Simulation summary

We ran r2SCAN+rVV10 on rhombohedral ordered Cd$_{0.8}$Zn$_{0.2}$Te in #160 and found that its enthalpy of formation is -0.51 eV atom⁻¹.